Calculated properties

Compound  System  Functional  Remark  Initial-state part of the C 1s shift (relative to C bonded to N and 2 C in gaseous aniline) [eV]
bare Si(100) p(2×2) surface with tilted dimers  C atom (bonded to 2 C and N) of intact adsorbed aniline, adsorption density 0.85 nm⁻²  r²SCAN ΔSCF on r²SCAN+rVV10 geometries  not checked against measurements  1.80